First-principles data

With vdW-DF3-opt1, we obtain for orthorhombic Y<sub>2</sub>Ge<sub>5</sub> (space group Pmmn) (remark: doubtful: it includes the strain energy of another functional's geometry) an energy of formation of -0.60 eV per atom. With SevenNet-0 (machine-learned potential), we obtain for hexagonal Zr<sub>6</sub>Sn<sub>2</sub>Ge (space group P-62m) an energy of formation of -0.59 eV per atom. Calculations on cubic CsKSiH<sub>6</sub> (space group F-43m) with DFT (PBEsol) yield an energy of formation of -0.22 eV per atom. With DFT (PBEsol), we obtain for Al2Te3 (space group R-3) an energy of formation of -0.34 eV per atom. Measurements on Al2Te3 (phase not stated) find a formation enthalpy of -76.2 kcal/mol (298 K, calorimetry). Calculations on monoclinic HgTl<sub>2</sub>SnI<sub>4</sub> (space group C2/m) with DFT (LDA) (remark: doubtful: it includes the strain energy of another functional's geometry) yield an energy of formation of -0.64 eV per atom. With DFT (r2SCAN), we obtain for monoclinic HgIn<sub>2</sub>PbCl<sub>4</sub> (space group C2/m) an energy of formation of -0.99 eV per atom. With hybrid DFT (HSE06), we obtain for monoclinic K<sub>4</sub>InBrCl<sub>4</sub> (space group Cm) an energy of formation of -1.79 eV per atom. Calculations on monoclinic CdZn<sub>5</sub>Te<sub>6</sub> (space group Cm) with DFT (PBEsol) yield an energy of formation of -0.38 eV per atom. Calculations on triclinic CsKCd<sub>2</sub>SbAs (space group P1) with DFT (r2SCAN) yield an energy of formation of -0.52 eV per atom. With rVV10, we obtain for a sheet of Sb3AsSe6 (space group P21/m) (1 layer) an energy of formation of -0.09 eV per atom. With r2SCAN+D3(BJ), we obtain for monoclinic Pt<sub>8</sub>Te<sub>3</sub>Se<sub>5</sub> (space group Cm) an energy of formation of -0.34 eV per atom. With hybrid DFT (HSE06), we obtain for Nb5Mo (space group P4/mmm) (remark: doubtful: it includes the strain energy of another functional's geometry) an energy of formation of -0.04 eV per atom. With SCAN, we obtain for orthorhombic Mg<sub>3</sub>NiO<sub>4</sub> (space group Cmmm) (remark: doubtful: it includes the strain energy of another functional's geometry) an energy of formation of -2.66 eV per atom. With DFT (PBEsol), we obtain for orthorhombic MgCdZnS<sub>3</sub> (space group Imm2) an energy of formation of -0.95 eV per atom. Calculations on tetragonal LaRuPdSi<sub>2</sub> (space group I-4m2) with PET-MAD-S 1.6 (machine-learned potential) yield an energy of formation of -0.92 eV per atom. With MACE-MPA-0 (machine-learned potential), we obtain for tetragonal Ti<sub>4</sub>VBi<sub>2</sub> (space group I4/mcm) an energy of formation of -0.15 eV per atom. Calculations on tetragonal TaNbC<sub>2</sub> (space group I4<sub>1</sub>/amd) with DFT (r2SCAN) yield an energy of formation of -0.72 eV per atom. Calculations on tetragonal Zr<sub>4</sub>Mn (space group I4/m) with DFT (PBEsol) yield an energy of formation of -0.03 eV per atom. Calculations on monoclinic Y<sub>6</sub>AsBi<sub>3</sub>Sb<sub>2</sub> (space group C2) with SevenNet-l3i5 (machine-learned potential) yield an energy of formation of -1.08 eV per atom. With r2SCAN-L, we obtain for TiMo2Si6 (space group C222) (remark: doubtful: it includes the strain energy of another functional's geometry) an energy of formation of -0.36 eV per atom. With BEEF-vdW, we obtain for monoclinic Mn<sub>3</sub>Co<sub>2</sub>IrSi<sub>6</sub> (space group C2/m) an energy of formation of -0.43 eV per atom. Calculations on rhombohedral NiCuAl<sub>2</sub> (space group R3m) with hybrid DFT (HSE06) (remark: doubtful: it includes the strain energy of another functional's geometry) yield an energy of formation of -0.10 eV per atom. With DFT (PBEsol), we obtain for orthorhombic AuCu<sub>5</sub> (space group Cmmm) an energy of formation of -0.02 eV per atom. Calculations on orthorhombic NiGa<sub>2</sub>Al (space group Cmcm) with DFT (PBEsol) yield an energy of formation of -0.32 eV per atom. Calculations on BaCaZn (space group I4mm) with r2SCAN+SOC yield an energy of formation of -0.13 eV per atom. Calculations on YRhAl5 (space group P4/mmm) with DFT (LDA) yield an energy of formation of -0.66 eV per atom. Calculations on monoclinic BaS<sub>6</sub> (space group C2/c) with hybrid DFT (HSE06) yield an energy of formation of -0.58 eV per atom. Calculations on BaRuRhP2 (space group I-4m2) with DFT (r2SCAN) yield an energy of formation of -1.13 eV per atom. Calculations on CsCdAs (space group P4/nmm) with r2SCAN+rVV10 yield an energy of formation of -0.57 eV per atom. Calculations on orthorhombic SnSTe (space group Imma) with DFT (PBEsol) yield an energy of formation of -0.25 eV per atom. With SevenNet-0+D3(BJ) (machine-learned potential), we obtain for trigonal Rb<sub>6</sub>Te<sub>5</sub>Se (space group P31m) (remark: doubtful: it relaxed to a cell whose proportions differ from the given one's by over 8%) an energy of formation of -0.89 eV per atom. Calculations on cubic Al<sub>4</sub>As<sub>3</sub>P (space group Pm-3m) with DFT (r2SCAN) yield an energy of formation of -0.28 eV per atom.